DFT results

1. Be2GaAlAs2Te2 [Pm, no. 6]: r2SCAN+rVV10 density 4.79 g/cm³, energy above competing phases 23 meV/atom, cohesive energy 3.68 eV/atom
2. Y4Ge3 [I-43d]: r2SCAN density 5.50 g/cm³, energy above competing phases -33 meV/atom, cohesive energy 5.03 eV/atom, states at Fermi level 0.05 per eV per atom
3. Cs4MgSe3 [P-1, no. 2]: r2SCAN+rVV10 density 4.38 g/cm³, energy above competing phases 22 meV/atom, cohesive energy 3.04 eV/atom
4. Zr3N4 [P21/m]: PBEsol density 6.31 g/cm³, energy above competing phases 61 meV/atom, states at Fermi level 0.21 per eV per atom; vs observed: Zr3N4 (phase not stated): density 5.9 g/cm³
5. RbAuTi2Nb2O10 [P21/m, no. 11]: r2SCAN density 4.82 g/cm³, energy above competing phases 46 meV/atom, cohesive energy 6.14 eV/atom
6. MgTa10O26 [Pc, no. 7]: r2SCAN density 8.36 g/cm³, energy above competing phases 39 meV/atom, cohesive energy 7.26 eV/atom
7. W4Mo [I4/m, no. 87]: r2SCAN density 17.41 g/cm³, energy above competing phases 3 meV/atom, cohesive energy 7.50 eV/atom, states at Fermi level 0.41 per eV per atom
8. Ba5Mo3S11 [Aem2, no. 39]: r2SCAN+rVV10 density 4.47 g/cm³, energy above competing phases 51 meV/atom, cohesive energy 5.02 eV/atom
9. V48Ga15BC15N [P1]: r2SCAN density 6.48 g/cm³, energy above competing phases 29 meV/atom, cohesive energy 5.41 eV/atom, states at Fermi level 0.54 per eV per atom
10. Ca3Cd2As2Se2 [R-3m, no. 166]: r2SCAN density 4.78 g/cm³, energy above competing phases 11 meV/atom, cohesive energy 3.57 eV/atom
11. Hf4TaN5 [I4/mmm, no. 139]: r2SCAN density 14.09 g/cm³, energy above competing phases 104 meV/atom, cohesive energy 7.48 eV/atom, states at Fermi level 0.30 per eV per atom
12. Sn3Ta5O15 [P4bm]: r2SCAN density 7.85 g/cm³, energy above competing phases 126 meV/atom, cohesive energy 6.57 eV/atom, states at Fermi level 0.22 per eV per atom
13. Mg8Hg3NbTe12 [P1, no. 1]: r2SCAN+rVV10 density 4.96 g/cm³, energy above competing phases 122 meV/atom, cohesive energy 2.89 eV/atom
14. LaBi2 [Cmce, no. 64]: r2SCAN+rVV10 density 9.33 g/cm³, energy above competing phases 6 meV/atom, cohesive energy 3.96 eV/atom, states at Fermi level 0.30 per eV per atom
15. Si2O3 [R-3, no. 148]: r2SCAN+rVV10 density 2.27 g/cm³, energy above competing phases 194 meV/atom, cohesive energy 6.19 eV/atom
16. Na4CaSc(PO4)3 [R3c, no. 161]: r2SCAN density 2.88 g/cm³, energy above competing phases 30 meV/atom, cohesive energy 5.36 eV/atom
17. Zr5TlB8Bi [P3m1, no. 156]: r2SCAN+rVV10 density 7.88 g/cm³, states at Fermi level 0.134 per eV per atom
18. NaNi2AlO6 [C2/m]: r2SCAN density 3.88 g/cm³, energy above competing phases -12 meV/atom, cohesive energy 4.83 eV/atom
19. Zr3Bi2P2 [R-3m, no. 166]: r2SCAN+D4 density 7.58 g/cm³, energy above competing phases 97 meV/atom, states at Fermi level 0.62 per eV per atom
20. NaSmS2 [I41/amd, no. 141]: r2SCAN+rVV10 density 4.28 g/cm³
21. MgPt2Al [I4/mmm]: r2SCAN+rVV10 density 12.53 g/cm³, cohesive energy 5.42 eV/atom, states at Fermi level 0.214 per eV per atom
22. Nb2SnC [R-3m, no. 166]: r2SCAN density 7.98 g/cm³, cohesive energy 6.33 eV/atom, states at Fermi level 0.522 per eV per atom; vs observed: Nb2SnC (P63/mmc): density 8.4 g/cm³
23. PdTa12Mo11O48 [Fmmm, no. 69]: r2SCAN+U density 7.89 g/cm³, energy above competing phases 56 meV/atom
24. Ag4Hg2Ge2Se3S5 [P1, no. 1], spin-unpolarized: r2SCAN density 5.88 g/cm³, cohesive energy 2.92 eV/atom
25. CuSiAsTe [Pmn21, no. 31]: r2SCAN density 5.29 g/cm³, energy above competing phases 32 meV/atom, cohesive energy 3.51 eV/atom, states at Fermi level 0.14 per eV per atom
26. SbAs3Te6 [P21/m]: r2SCAN+rVV10 density 5.90 g/cm³, energy above competing phases 31 meV/atom, cohesive energy 2.71 eV/atom
27. Ga3SeS2 [Cm, no. 8], spin-unpolarized: r2SCAN density 4.12 g/cm³, cohesive energy 3.56 eV/atom
28. spinel CdAl2O4: r2SCAN density 5.21 g/cm³, energy above competing phases 28 meV/atom, cohesive energy 5.50 eV/atom
29. Rb2Ti6O6N3 [P-31m]: r2SCAN density 4.71 g/cm³, energy above competing phases 30 meV/atom, cohesive energy 6.11 eV/atom, states at Fermi level 0.37 per eV per atom
30. OsC2O2IBr [Cc, no. 9]: r2SCAN+rVV10 density 5.21 g/cm³, energy above competing phases 44 meV/atom, cohesive energy 5.23 eV/atom
31. LiZn2InTe4 [I-42m, no. 121]: r2SCAN+rVV10 density 5.26 g/cm³, energy above competing phases 9 meV/atom, cohesive energy 2.84 eV/atom
32. Sr4Co3TeO12 [R-3, no. 148]: r2SCAN+U density 5.96 g/cm³, energy above competing phases 69 meV/atom